Calculated properties

crystal  symmetry  functional  result
Gd2HfO5  Cmcm  DFT-r2SCAN  Bader volume averaged over Gd sites 15.8 Å^3; Bader volume averaged over Hf sites 10.6 Å^3; Bader volume averaged over O sites 17.1 Å^3
ordered ScSI0.5Cl0.5  Pmm2  r2SCAN+rVV10  Bader volume averaged over Sc sites 10.2 Å^3; Bader volume averaged over S sites 28.9 Å^3; Bader volume averaged over I sites 46.7 Å^3; Bader volume averaged over Cl sites 32.1 Å^3
ordered Ta0.5Nb0.5Mo  F-43m  DFT-r2SCAN  Bader volume averaged over Ta sites 16.5 Å^3; Bader volume averaged over Nb sites 15.3 Å^3; Bader volume averaged over Mo sites 17.4 Å^3
Pd2AuGa2  P4/mbm  DFT-r2SCAN  Bader volume averaged over Pd sites 16.7 Å^3; Bader volume averaged over Au sites 19.9 Å^3; Bader volume averaged over Ga sites 11.8 Å^3
La2RhSi3  Fmmm  DFT-r2SCAN  Bader volume averaged over La sites 21.9 Å^3; Bader volume averaged over Rh sites 23.8 Å^3; Bader volume averaged over Si sites 21.0 Å^3
Sr2Pt3InAl4  P-4m2  DFT-r2SCAN  Bader volume averaged over Sr sites 18.2 Å^3; Bader volume averaged over Pt sites 35.2 Å^3; Bader volume averaged over In sites 25.8 Å^3; Bader volume averaged over Al sites 9.7 Å^3
Mg2Pt2Ga  C2/c  DFT-r2SCAN  Bader volume averaged over Mg sites 6.2 Å^3; Bader volume averaged over Pt sites 29.1 Å^3; Bader volume averaged over Ga sites 17.0 Å^3
NbPd5Zn  P4/mmm  DFT-r2SCAN  Bader volume averaged over Nb sites 12.7 Å^3; Bader volume averaged over Pd sites 17.0 Å^3; Bader volume averaged over Zn sites 11.6 Å^3
Mg2NbVO6  R3  r2SCAN+U  Bader volume averaged over Mg sites 4.7 Å^3; Bader volume averaged over Nb sites 8.9 Å^3; Bader volume averaged over V sites 8.0 Å^3; Bader volume averaged over O sites 13.2 Å^3
Hf5ZrN5  C2/m  DFT-r2SCAN  Bader volume averaged over Hf sites 13.6 Å^3; Bader volume averaged over Zr sites 11.3 Å^3; Bader volume averaged over N sites 12.1 Å^3
Zr3ZnGa3  C2/m  DFT-r2SCAN  Bader volume averaged over Zr sites 16.4 Å^3; Bader volume averaged over Zn sites 16.7 Å^3; Bader volume averaged over Ga sites 20.8 Å^3
MnSnF6  P312  r2SCAN+U  Bader volume averaged over Mn sites 10.1 Å^3; Bader volume averaged over Sn sites 9.3 Å^3; Bader volume averaged over F sites 14.9 Å^3
CsPr(SO4)2  Pnna  DFT-r2SCAN  Bader volume averaged over Cs sites 34.6 Å^3; Bader volume averaged over Pr sites 16.9 Å^3; Bader volume averaged over S sites 3.4 Å^3; Bader volume averaged over O sites 15.6 Å^3
Ni3Au2Ga8  Cmmm  DFT-r2SCAN  Bader volume averaged over Ni sites 12.9 Å^3; Bader volume averaged over Au sites 24.1 Å^3; Bader volume averaged over Ga sites 14.5 Å^3
CaCuGe  P6_3/mmc  DFT-r2SCAN  Bader volume averaged over Ca sites 14.1 Å^3; Bader volume averaged over Cu sites 19.7 Å^3; Bader volume averaged over Ge sites 27.8 Å^3
C6H4Ag2N2O5  P2_1/c  r2SCAN+rVV10  Bader volume averaged over Ag sites 19.4 Å^3; Bader volume averaged over C sites 6.8 Å^3; Bader volume averaged over O sites 14.9 Å^3; Bader volume averaged over N sites 12.2 Å^3; Bader volume averaged over H sites 3.5 Å^3
SrLa4Y3Se8  R-3m  r2SCAN+rVV10  Bader volume averaged over Sr sites 17.7 Å^3; Bader volume averaged over La sites 23.8 Å^3; Bader volume averaged over Y sites 16.3 Å^3; Bader volume averaged over Se sites 32.7 Å^3
C11H10F3IN2O3S  P-1  r2SCAN+rVV10  Bader volume averaged over F sites 15.7 Å^3
LaScPd2Zn2  P-3m1  DFT-r2SCAN  Bader volume averaged over La sites 23.6 Å^3; Bader volume averaged over Sc sites 11.2 Å^3; Bader volume averaged over Pd sites 24.6 Å^3; Bader volume averaged over Zn sites 17.4 Å^3
ordered Ni3Sn0.5Ge0.5  P-6m2  DFT-r2SCAN  Bader volume averaged over Ni sites 11.1 Å^3; Bader volume averaged over Sn sites 14.3 Å^3; Bader volume averaged over Ge sites 13.3 Å^3
NiPd8Al2  Immm  DFT-r2SCAN  Bader volume averaged over Ni sites 11.3 Å^3; Bader volume averaged over Pd sites 17.3 Å^3; Bader volume averaged over Al sites 5.9 Å^3
Ni3RhSe4  P-43m  DFT-r2SCAN  Bader volume averaged over Ni sites 12.3 Å^3; Bader volume averaged over Rh sites 15.9 Å^3; Bader volume averaged over Se sites 23.0 Å^3
AuZr2O2  I4/mmm  DFT-r2SCAN  Bader volume averaged over Au sites 27.2 Å^3; Bader volume averaged over Zr sites 12.8 Å^3; Bader volume averaged over O sites 10.9 Å^3
Rb2(AsF6)Br  C2/m  DFT-r2SCAN  Bader volume averaged over Rb sites 28.7 Å^3; Bader volume averaged over As sites 5.0 Å^3; Bader volume averaged over Br sites 50.4 Å^3; Bader volume averaged over F sites 15.5 Å^3